First-principles data

* Ru(0001), with a full layer of H in fcc hollows versus amorphous SiO2 with 4.1 OH per nm², initial uptake of HfCl4 after the inhibitor (dimethylamino)trimethylsilane (100 Pa; a full layer wherever it stays), precursor at 10 Pa: transition-state theory on rev-vdW-DF2//r2SCAN+rVV10 (no better than guessing on published processes) (remark: this method missed its lab check on sticking probabilities; first steps on ideal surfaces, not a film's selectivity; one patch of a glass that a learned potential made; the limits are for a further step that takes 1 s or no time; the slab has a lower form; this approach missed its lab check on selectivity; uptake on SiO2 may be too high) lower limit of log10 of the uptake rate on H-covered Ru over that on SiO2 (150 °C) -1.6, lower limit of log10 of the uptake rate on H-covered Ru over that on SiO2 (250 °C) -3.6, upper limit of log10 of the uptake rate on H-covered Ru over that on SiO2 (150 °C) 3.0, upper limit of log10 of the uptake rate on H-covered Ru over that on SiO2 (250 °C) 2.6